Relaxed structures from a DFT study of these cases:
- B on Si's site with added H near the interface of SiO2 on Si(001)
- B on Si's site near the interface of SiO2 on Si(001)

They can include metastable forms and reference structures, such as a clean host or a free molecule. Learned potentials proposed many of the starting structures, and made any amorphous part.

A periodic cell (BH6O86Si165, charge +1), relaxed in r2SCAN:
258
Lattice="12.1738 0 0 0 12.1738 0 -0.3008 0.1299 29.8115" pbc="T T T"
O 0.972 8.322 0.028
O 5.982 6.073 0.127
Si 9.37 11.251 0.122
O 3.823 1.39 0.244
Si 2.471 8.945 0.406
Si 2.27 0.93 0.548
O 10.421 10.085 0.505
Si 4.489 5.554 0.64
Si 11.728 7.674 0.645
Si 7.123 10.572 0.648
Si 5.306 1.925 0.711
Si 11.914 3.913 0.745
Si 7.473 6.623 0.687
Si 9.562 3.287 0.906
O 9.892 0.308 1.024
Si 2.331 10.98 1.712
Si 3.531 7.339 1.852
Si 10.91 9.431 1.949
Si 6.122 0.081 1.955
Si 1.117 2.438 1.97
Si 12.107 5.868 2.014
Si 7.216 8.595 1.96
Si 4.827 3.741 2.091
Si 8.422 4.968 2.055
Si 9.669 1.393 2.231
Si 0.522 10.405 3.192
Si 4.176 11.564 3.174
Si 2.926 3.139 3.333
Si 1.772 6.641 3.279
Si 5.342 8.004 3.267
Si 6.652 4.283 3.43
Si 10.253 5.551 3.412
Si 9.051 9.097 3.365
Si 7.816 0.687 3.458
Si 11.585 1.784 3.47
Si 3.541 1.224 4.605
Si 1.126 8.537 4.59
Si 10.883 3.676 4.733
Si 6.013 6.171 4.685
Si 4.762 9.803 4.656
Si 8.463 10.975 4.714
Si -0.043 12.11 4.75
Si 7.217 2.48 4.815
Si 2.365 4.912 4.752
Si 9.659 7.341 4.793
Si 5.338 1.837 6.043
Si 2.937 9.162 5.997
Si 6.605 10.367 6.033
Si 1.759 0.63 6.065
Si 9.069 3.071 6.115
Si 0.528 4.31 6.084
Si 4.208 5.525 6.059
Si 7.832 6.714 6.109
Si 11.521 7.943 6.07
Si 10.277 11.585 6.098
Si 1.093 2.463 7.444
Si 4.781 3.674 7.409
Si 3.567 7.353 7.398
Si 7.215 8.554 7.431
Si 10.887 9.757 7.438
Si 2.361 10.974 7.404
Si 5.999 12.197 7.401
Si 9.715 1.268 7.475
Si 8.486 4.893 7.488
Si 12.063 6.098 7.468
Si 7.837 0.64 8.746
Si 2.951 3.088 8.75
Si 6.619 4.259 8.768
Si 1.749 6.727 8.757
Si 5.394 7.931 8.78
Si 9.061 9.111 8.786
Si 0.52 10.435 8.775
Si 4.176 11.585 8.761
Si 11.427 2.071 8.914
Si 10.346 5.309 8.921
Si -0.084 0.128 10.105
Si 3.583 1.262 10.105
Si 7.312 2.476 10.137
B 10.895 3.689 10.114
Si 2.297 4.881 10.128
Si 5.974 6.075 10.137
Si 9.653 7.235 10.117
Si 1.113 8.565 10.09
Si 4.79 9.769 10.12
Si 8.458 10.986 10.102
Si 9.279 3.166 11.312
Si 0.36 4.214 11.309
Si 5.435 1.864 11.438
Si 2.943 9.139 11.441
Si 1.746 0.676 11.479
Si 4.137 5.474 11.507
Si 7.82 6.668 11.503
Si 11.468 7.919 11.452
Si 6.618 10.404 11.459
Si 10.27 11.647 11.454
Si -0.042 6.054 12.736
Si 10.836 9.774 12.742
Si 6.008 0.063 12.822
Si 9.694 1.353 12.768
Si 1.15 2.527 12.827
Si 4.808 3.637 12.843
Si 8.489 4.825 12.845
Si 3.533 7.336 12.832
Si 7.191 8.547 12.766
Si 2.336 10.971 12.757
Si 7.852 0.782 14.13
Si 8.991 9.212 14.104
Si 0.494 10.329 14.08
Si 4.142 11.558 14.119
Si 11.501 1.911 14.188
Si 3.024 3.017 14.248
Si 6.62 4.218 14.234
Si 10.363 5.516 14.16
Si 1.721 6.665 14.207
Si 5.378 7.975 14.152
Si 6 6.15 15.447
Si 9.728 7.409 15.396
Si 8.373 11.088 15.404
Si -0.101 12.166 15.402
Si 1.048 8.525 15.509
Si 4.778 9.783 15.527
Si 3.58 1.109 15.608
Si 10.937 3.724 15.618
Si 2.51 4.889 15.579
Si 7.163 2.406 15.738
Si 7.955 6.604 16.639
Si 10.28 11.447 16.707
Si 1.772 0.097 16.798
Si 2.826 9.334 16.797
Si 6.441 10.943 16.759
Si 8.911 3.572 16.888
Si 0.694 4.327 16.931
Si 11.253 8.463 16.873
Si 5.534 1.066 16.983
Si 4.329 5.57 16.982
O 8.321 5.088 17.125
O 10.744 9.962 17.225
O 2.307 10.801 17.289
O 0.427 5.778 17.62
H 4.804 4.336 17.678
H 10.032 0.147 17.884
O 7.844 7.646 17.883
O 3.06 8.403 18.133
O 1.276 0.746 18.206
O 1.044 3.332 18.177
O 6.896 10.177 18.151
O 9.261 3.131 18.425
O 11.358 7.85 18.378
Si 4.147 7.287 18.634
Si 7.023 8.692 18.798
Si 11.745 6.364 18.861
O 5.528 8.097 18.929
Si 1.586 2.083 19.047
O 10.41 5.486 19.033
Si 4.613 1.349 19.2
O 3.198 2.185 19.236
Si 9.688 4.163 19.614
O 4.336 12.017 19.791
O 3.734 6.655 20.077
O 5.63 2.131 20.188
O 0.478 6.414 20.178
O 7.828 8.82 20.187
O 8.406 4.647 20.439
O 0.788 1.971 20.45
O 10.769 3.411 20.512
H 2.141 11.011 20.576
O 6.066 5.716 20.801
Si 3.475 11.397 21.044
O 10.594 0.861 21.14
O 8.007 1.467 21.073
O 8.718 11.138 21.12
Si 11.54 2.186 21.195
Si 4.68 6.346 21.369
H 2.055 8.604 21.387
Si 6.559 2.028 21.511
Si 7.267 4.928 21.53
Si 8.114 9.693 21.522
Si 9.111 0.432 21.648
Si 0.569 6.932 21.703
O 4.179 10.085 21.677
O 11.347 7.679 22.031
O 1.847 7.88 21.98
O 6.734 3.514 22.122
O 3.351 0.355 22.194
O 5.053 7.692 22.172
O 3.987 5.232 22.312
O 6.707 9.82 22.296
O 9.186 9.013 22.503
O 5.865 1.068 22.63
O 0.738 5.637 22.65
Si 5.226 9.243 22.575
O 11.779 2.63 22.733
O 7.779 5.837 22.771
Si 4.341 1.134 23.205
O 3.899 2.68 23.166
O 9.968 4.553 23.2
Si 10.398 8.234 23.206
O 9.021 0.515 23.265
Si 3.87 4.229 23.574
Si 10.994 3.491 23.859
Si 8.964 5.642 23.856
O 9.767 7.022 24.085
Si 1.063 5.28 24.186
O 11.278 9.154 24.218
O 4.98 9.416 24.177
O 2.45 4.486 24.29
O 11.29 0.227 24.467
Si 9.836 0.918 24.592
O 4.242 0.443 24.675
O 5.038 4.507 24.67
O 10.081 2.506 24.753
O -0.1 4.296 24.755
O 1.13 6.646 25.031
O 1.691 11.992 24.96
O 4.799 7.045 25.13
O 8.403 5.116 25.271
Si 5.428 8.5 25.441
O 7.055 8.488 25.604
Si 0.216 12.15 25.61
Si 11.172 9.372 25.829
Si 3.083 12.273 25.754
O 9.054 0.427 25.897
Si 4.944 5.61 25.851
O 9.58 9.421 26.097
O -0.246 10.741 26.303
Si 1.11 7.366 26.473
O 2.25 8.516 26.5
O 0.312 1.307 26.576
O 11.855 8.125 26.631
Si 8.065 9.257 26.619
O 2.911 1.392 26.728
Si 7.751 5.068 26.74
O 6.279 5.732 26.744
O 3.299 11.003 26.73
O 3.678 5.243 26.769
O 7.447 10.741 26.834
O 4.81 8.972 26.869
O 7.464 3.544 27.187
Si 3.315 9.474 27.246
Si 8.276 12.083 27.19
Si 1.559 1.924 27.455
O 1.75 3.545 27.626
O 1.383 6.206 27.595
O 7.275 1.026 27.776
Si 2.476 5.005 27.81
O 8.726 5.864 27.771
O 8.168 8.463 28.025
Si 7.291 2.512 28.407
O 9.326 11.717 28.369
Si 8.738 7.146 28.792
O 3.015 9.376 28.844
O 1.284 1.212 28.893
H -0.149 4.282 29.151
H 6.025 10.482 29.224
O 5.9 2.608 29.255
O 3.162 5.162 29.28
O 10.267 7.417 29.337
O 8.563 2.799 29.36

A periodic cell (BH6O86Si165, charge -1), relaxed in HSE06:
258
Lattice="12.1738 0 0 0 12.1738 0 -0.3008 0.1299 29.8115" pbc="T T T"
O 0.97 8.332 0.048
O 5.986 6.09 0.147
Si 9.365 11.267 0.153
O 3.824 1.378 0.265
Si 2.465 8.957 0.439
O 10.432 10.128 0.541
Si 2.272 0.924 0.589
Si 5.302 1.918 0.742
Si 4.495 5.565 0.664
Si 7.471 6.633 0.721
Si 11.726 7.691 0.676
Si 7.125 10.576 0.685
Si 11.913 3.917 0.787
Si 9.567 3.305 0.948
O 9.858 0.35 1.02
Si 2.328 10.981 1.731
Si 3.527 7.346 1.859
Si 6.117 0.083 1.98
Si 1.121 2.437 1.992
Si 12.103 5.881 2.025
Si 7.218 8.602 1.987
Si 10.915 9.443 1.973
Si 4.827 3.744 2.095
Si 8.421 4.983 2.084
Si 9.661 1.409 2.256
Si 0.522 10.41 3.22
Si 4.172 11.566 3.196
Si 2.926 3.147 3.348
Si 1.772 6.646 3.294
Si 5.337 8.009 3.285
Si 6.646 4.29 3.444
Si 10.256 5.562 3.433
Si 9.053 9.105 3.387
Si 7.812 0.695 3.478
Si 11.585 1.782 3.484
Si 3.532 1.23 4.608
Si 1.123 8.536 4.596
Si 10.881 3.679 4.731
Si 6.012 6.178 4.689
Si 4.755 9.805 4.666
Si 8.457 10.98 4.724
Si 7.208 2.49 4.823
Si 2.367 4.92 4.754
Si 9.659 7.348 4.807
Si -0.048 12.112 4.764
Si 5.331 1.838 6.045
Si 2.931 9.16 6.006
Si 6.601 10.369 6.043
Si 1.756 0.636 6.072
Si 9.066 3.075 6.116
Si 0.526 4.311 6.083
Si 4.207 5.532 6.065
Si 7.828 6.718 6.116
Si 11.521 7.947 6.082
Si 10.272 11.586 6.109
Si 1.087 2.471 7.44
Si 4.776 3.678 7.403
Si 3.563 7.354 7.401
Si 7.212 8.555 7.432
Si 10.881 9.758 7.442
Si 2.351 10.976 7.402
Si 5.991 12.199 7.399
Si 9.709 1.272 7.47
Si 8.485 4.893 7.485
Si 12.062 6.095 7.464
Si 7.834 0.641 8.741
Si 2.944 3.095 8.745
Si 6.613 4.258 8.762
Si 1.741 6.727 8.757
Si 5.389 7.933 8.78
Si 9.057 9.107 8.79
Si 0.516 10.437 8.776
Si 4.171 11.583 8.758
Si 11.423 2.073 8.909
Si 10.341 5.309 8.917
Si -0.094 0.133 10.1
Si 3.574 1.265 10.092
Si 7.308 2.476 10.128
B 10.893 3.691 10.108
Si 2.293 4.883 10.126
Si 5.97 6.074 10.132
Si 9.652 7.23 10.118
Si 1.104 8.564 10.089
Si 4.783 9.768 10.115
Si 8.451 10.985 10.096
Si 9.273 3.167 11.303
Si 0.349 4.213 11.302
Si 5.428 1.862 11.425
Si 11.462 7.916 11.449
Si 2.938 9.138 11.429
Si 6.615 10.399 11.448
Si 10.269 11.64 11.448
Si 1.742 0.676 11.47
Si 4.127 5.477 11.499
Si 7.812 6.664 11.495
Si -0.05 6.048 12.735
Si 10.829 9.769 12.742
Si 2.326 10.968 12.743
Si 6 0.059 12.806
Si 9.687 1.351 12.754
Si 1.139 2.527 12.818
Si 4.801 3.636 12.828
Si 8.483 4.821 12.842
Si 3.522 7.339 12.828
Si 7.187 8.543 12.759
Si 7.844 0.777 14.111
Si 10.35 5.513 14.144
Si 5.37 7.974 14.128
Si 8.985 9.205 14.087
Si 0.497 10.321 14.062
Si 4.138 11.556 14.095
Si 11.493 1.899 14.174
Si 3.017 3.017 14.231
Si 6.601 4.215 14.22
Si 1.713 6.667 14.189
Si 5.992 6.155 15.437
Si 9.717 7.403 15.392
Si 8.373 11.086 15.387
Si -0.105 12.152 15.387
Si 1.047 8.524 15.507
Si 4.771 9.782 15.504
Si 3.568 1.103 15.582
Si 10.918 3.713 15.599
Si 2.496 4.89 15.564
Si 7.146 2.397 15.714
Si 7.945 6.596 16.611
Si 6.436 10.935 16.719
Si 10.281 11.426 16.686
Si 1.77 0.085 16.771
Si 11.251 8.452 16.839
Si 2.83 9.336 16.767
Si 8.885 3.564 16.854
Si 0.68 4.308 16.894
Si 5.519 1.046 16.954
Si 4.316 5.566 16.961
O 8.295 5.075 17.102
O 10.735 9.945 17.214
O 2.314 10.799 17.274
O 0.404 5.747 17.605
H 4.793 4.344 17.675
H 10.037 0.124 17.866
O 7.842 7.631 17.873
O 1.05 3.314 18.141
O 3.081 8.408 18.112
O 6.881 10.164 18.117
O 1.281 0.732 18.186
O 11.347 7.83 18.35
O 9.212 3.116 18.401
Si 4.159 7.293 18.606
Si 11.702 6.339 18.816
Si 7.027 8.689 18.766
O 5.542 8.079 18.933
Si 1.585 2.072 19.013
O 10.361 5.471 18.983
Si 4.602 1.324 19.176
O 3.194 2.173 19.228
Si 9.659 4.148 19.572
O 4.314 12.012 19.807
O 3.733 6.712 20.093
O 5.63 2.097 20.168
O 0.391 6.338 20.164
O 7.828 8.845 20.161
O 0.774 1.971 20.415
O 8.406 4.634 20.443
O 10.747 3.399 20.465
H 2.126 11.001 20.608
O 6.088 5.744 20.795
H 2.4 7.95 21.033
O 10.585 0.868 21.142
O 7.997 1.462 21.104
O 8.714 11.146 21.141
Si 3.457 11.395 21.06
Si 11.531 2.193 21.157
Si 4.705 6.361 21.36
Si 6.538 2.018 21.499
Si 7.267 4.918 21.522
Si 8.114 9.692 21.505
Si 0.535 6.96 21.638
Si 9.111 0.437 21.665
O 1.718 8.052 21.702
O 4.208 10.117 21.706
O 6.7 3.513 22.089
O 11.332 7.672 22.059
O 3.338 0.36 22.21
O 5.029 7.7 22.191
O 4.01 5.233 22.282
O 6.719 9.793 22.3
O 9.184 9.009 22.482
O 5.847 1.081 22.636
O 0.792 5.704 22.624
Si 5.231 9.252 22.59
O 11.775 2.657 22.689
O 7.765 5.802 22.785
Si 4.325 1.143 23.212
O 3.893 2.691 23.175
O 9.969 4.568 23.207
Si 10.377 8.236 23.213
O 9.044 0.524 23.283
Si 3.882 4.245 23.556
Si 11.012 3.509 23.832
Si 8.952 5.636 23.87
O 9.726 7.032 24.084
Si 1.085 5.322 24.154
O 11.248 9.154 24.228
O 4.999 9.415 24.192
O 2.467 4.528 24.262
O 11.31 0.244 24.488
Si 9.859 0.935 24.606
O 5.047 4.535 24.648
O 4.233 0.464 24.687
O 10.117 2.521 24.741
O -0.073 4.324 24.702
O 1.147 6.671 25.022
O 1.696 11.995 24.984
O 4.797 7.059 25.162
O 8.412 5.11 25.29
Si 5.431 8.512 25.47
O 7.053 8.508 25.642
Si 0.225 12.151 25.635
Si 11.17 9.367 25.841
Si 3.086 12.281 25.775
O 9.082 0.456 25.916
Si 4.946 5.612 25.853
O 9.585 9.41 26.128
O -0.248 10.737 26.303
Si 1.127 7.369 26.475
O 2.258 8.523 26.517
O 0.326 1.297 26.609
O 11.87 8.123 26.623
O 6.284 5.732 26.733
Si 8.069 9.273 26.654
O 3.304 11.007 26.739
O 2.915 1.392 26.751
Si 7.758 5.081 26.762
O 3.688 5.209 26.761
O 7.472 10.769 26.832
O 4.805 8.989 26.888
O 7.466 3.567 27.224
Si 8.299 12.107 27.21
Si 3.312 9.485 27.275
Si 1.57 1.918 27.494
O 1.763 3.54 27.646
O 1.404 6.195 27.572
O 7.304 1.056 27.779
Si 2.496 4.998 27.82
O 8.719 5.903 27.777
O 8.16 8.485 28.057
Si 7.299 2.529 28.444
O 9.328 11.721 28.392
Si 8.734 7.168 28.827
O 1.295 1.208 28.921
O 3.002 9.392 28.861
H -0.167 4.279 29.186
O 5.904 2.589 29.277
O 3.184 5.183 29.274
H 6.04 10.486 29.253
O 8.563 2.834 29.39
O 10.261 7.442 29.358

A periodic cell (BH7O86Si165, charge -2), relaxed in r2SCAN:
259
Lattice="12.1738 0 0 0 12.1738 0 -0.3008 0.1299 29.8115" pbc="T T T"
O 0.973 8.334 0.012
O 5.985 6.082 0.111
Si 9.355 11.254 0.132
O 3.821 1.4 0.214
Si 2.469 8.955 0.429
O 10.423 10.107 0.508
Si 2.273 0.93 0.564
Si 5.3 1.927 0.719
Si 4.497 5.561 0.659
Si 7.469 6.628 0.702
Si 11.733 7.688 0.659
Si 7.112 10.574 0.657
Si 11.919 3.918 0.755
Si 9.57 3.299 0.916
O 9.863 0.338 0.993
Si 2.33 10.988 1.705
Si 3.529 7.346 1.847
Si 6.117 0.091 1.954
Si 1.124 2.438 1.97
Si 12.107 5.877 2.006
Si 7.212 8.6 1.962
Si 10.913 9.441 1.954
Si 4.837 3.743 2.088
Si 8.423 4.975 2.06
Si 9.665 1.402 2.232
Si 0.522 10.419 3.197
Si 4.173 11.573 3.18
Si 2.933 3.145 3.332
Si 1.773 6.645 3.283
Si 5.339 8.006 3.273
Si 6.654 4.29 3.439
Si 10.256 5.559 3.418
Si 9.049 9.102 3.367
Si 7.814 0.702 3.461
Si 11.582 1.784 3.467
Si 3.536 1.233 4.603
Si 1.125 8.546 4.577
Si 4.757 9.809 4.649
Si 10.872 3.675 4.725
Si 2.379 4.917 4.741
Si 6.026 6.182 4.688
Si 8.457 10.981 4.706
Si 7.226 2.494 4.824
Si 9.646 7.344 4.793
Si -0.047 12.117 4.752
Si 5.34 1.845 6.041
Si 11.518 7.953 6.05
Si 2.937 9.161 5.995
Si 6.602 10.37 6.032
Si 1.756 0.64 6.069
Si 9.062 3.11 6.14
Si 0.532 4.308 6.056
Si 4.216 5.534 6.06
Si 7.839 6.687 6.133
Si 10.271 11.587 6.099
Si 1.084 2.476 7.44
Si 4.789 3.683 7.409
Si -0.075 6.111 7.41
Si 3.574 7.36 7.399
Si 7.218 8.552 7.417
Si 10.883 9.756 7.436
Si 2.352 10.975 7.397
Si 5.993 12.2 7.396
Si 9.705 1.276 7.459
Si 8.581 4.935 7.559
Si 7.833 0.651 8.745
Si 2.952 3.091 8.744
Si 6.643 4.277 8.742
Si 1.747 6.723 8.746
Si 5.401 7.936 8.774
Si 9.046 9.123 8.786
Si 0.523 10.424 8.778
Si 4.173 11.58 8.759
Si 11.418 2.048 8.913
Si 10.595 5.399 9.104
H 11.893 5.956 10.003
Si -0.088 0.116 10.105
Si 3.569 1.26 10.097
Si 7.296 2.489 10.126
B 10.885 3.613 10.14
Si 2.293 4.879 10.12
Si 5.965 6.07 10.128
Si 9.62 7.276 10.148
Si 1.099 8.55 10.09
Si 4.782 9.763 10.12
Si 8.447 10.997 10.101
Si 9.261 3.147 11.314
Si 0.338 4.242 11.287
Si 5.424 1.861 11.429
Si 2.932 9.134 11.435
Si 1.741 0.676 11.485
Si 4.125 5.471 11.5
Si 7.79 6.675 11.505
Si 11.456 7.919 11.46
Si 6.614 10.398 11.459
Si 10.269 11.638 11.461
Si 5.997 0.059 12.818
Si 9.684 1.345 12.775
Si 1.144 2.541 12.822
Si 4.8 3.634 12.838
Si 8.487 4.829 12.847
Si -0.056 6.052 12.751
Si 3.518 7.334 12.839
Si 7.179 8.544 12.785
Si 10.834 9.771 12.763
Si 2.325 10.965 12.757
Si 7.844 0.765 14.13
Si 8.987 9.202 14.111
Si 0.495 10.332 14.088
Si 4.137 11.553 14.118
Si 11.502 1.9 14.185
Si 3.018 3.007 14.245
Si 6.605 4.217 14.227
Si 10.351 5.516 14.166
Si 1.707 6.665 14.21
Si 5.361 7.974 14.154
Si 9.717 7.401 15.426
Si 8.367 11.078 15.416
Si -0.105 12.163 15.416
Si 5.992 6.151 15.458
Si 1.044 8.528 15.53
Si 4.766 9.779 15.54
Si 3.571 1.105 15.609
Si 10.919 3.708 15.613
Si 2.502 4.882 15.577
Si 7.153 2.398 15.725
Si 7.944 6.586 16.64
Si 10.277 11.433 16.71
Si 1.768 0.094 16.801
Si 2.819 9.342 16.798
Si 6.437 10.93 16.757
Si 8.892 3.555 16.872
Si 0.68 4.31 16.903
Si 11.25 8.461 16.87
Si 5.531 1.053 16.971
Si 4.315 5.565 16.986
O 8.296 5.066 17.149
O 10.728 9.953 17.26
O 2.304 10.805 17.32
O 0.407 5.762 17.603
H 4.797 4.356 17.724
H 10.026 0.137 17.888
O 7.83 7.611 17.916
O 1.282 0.743 18.223
O 1.038 3.337 18.18
O 3.061 8.417 18.155
O 6.887 10.162 18.164
O 9.231 3.104 18.424
O 11.359 7.844 18.39
Si 4.144 7.295 18.627
Si 11.714 6.342 18.826
Si 7.02 8.679 18.799
Si 1.589 2.09 19.037
O 10.368 5.478 18.998
O 5.526 8.085 18.978
Si 4.614 1.354 19.175
O 3.199 2.195 19.252
Si 9.666 4.152 19.583
O 4.342 12.032 19.805
O 3.713 6.711 20.118
O 5.626 2.14 20.183
O 0.416 6.319 20.172
O 7.825 8.823 20.199
O 8.402 4.637 20.445
O 0.789 1.988 20.45
O 10.753 3.42 20.5
H 2.142 11.011 20.576
O 6.071 5.73 20.797
Si 3.47 11.403 21.039
O 10.593 0.876 21.147
O 8.005 1.482 21.087
H 2.403 7.949 21.059
O 8.712 11.153 21.129
Si 11.539 2.205 21.178
Si 4.698 6.363 21.374
Si 6.547 2.036 21.502
Si 7.266 4.928 21.526
Si 8.12 9.7 21.521
Si 9.111 0.447 21.652
Si 0.542 6.934 21.651
O 1.732 8.021 21.748
O 4.214 10.116 21.684
O 6.717 3.523 22.123
O 11.331 7.65 22.058
O 3.341 0.359 22.2
O 5.051 7.706 22.194
O 4.002 5.247 22.315
O 6.727 9.817 22.326
O 9.202 9.034 22.503
O 5.86 1.077 22.628
O 0.779 5.672 22.639
Si 5.235 9.263 22.586
O 11.777 2.657 22.718
O 7.77 5.839 22.772
Si 4.334 1.138 23.201
O 3.901 2.689 23.169
O 9.965 4.576 23.205
Si 10.393 8.238 23.218
O 9.029 0.529 23.271
Si 3.879 4.239 23.575
Si 10.999 3.513 23.849
Si 8.95 5.653 23.865
O 9.736 7.041 24.101
Si 1.077 5.308 24.175
O 11.283 9.153 24.223
O 4.981 9.431 24.188
O 2.458 4.502 24.285
O 11.305 0.244 24.462
Si 9.85 0.933 24.594
O 4.245 0.454 24.675
O 10.095 2.523 24.747
O -0.092 4.325 24.736
O 5.046 4.519 24.67
O 1.143 6.669 25.026
O 1.699 11.993 24.963
O 4.8 7.055 25.127
O 8.389 5.117 25.273
Si 5.431 8.509 25.449
O 7.058 8.497 25.603
Si 0.224 12.161 25.612
Si 11.175 9.377 25.835
Si 3.09 12.277 25.759
O 9.078 0.439 25.901
Si 4.943 5.622 25.855
O 9.583 9.424 26.094
O -0.247 10.751 26.298
Si 1.122 7.376 26.48
O 2.26 8.526 26.499
O 0.323 1.318 26.572
O 11.864 8.133 26.63
Si 8.067 9.268 26.625
O 2.915 1.397 26.727
O 6.278 5.753 26.742
O 3.314 11.005 26.724
Si 7.749 5.085 26.755
O 3.673 5.25 26.758
O 7.453 10.759 26.803
O 4.815 8.975 26.877
O 7.454 3.563 27.193
Si 8.284 12.094 27.192
Si 3.321 9.481 27.265
Si 1.568 1.926 27.472
O 1.761 3.549 27.618
O 1.388 6.206 27.586
O 7.287 1.048 27.753
Si 2.485 5.008 27.822
O 8.729 5.894 27.762
O 8.164 8.477 28.026
Si 7.293 2.524 28.419
O 9.321 11.706 28.365
Si 8.737 7.164 28.815
O 3.014 9.386 28.848
O 1.285 1.204 28.891
O 5.897 2.605 29.246
H -0.16 4.284 29.154
H 6.034 10.489 29.216
O 3.176 5.167 29.274
O 10.271 7.443 29.328
O 8.572 2.817 29.351
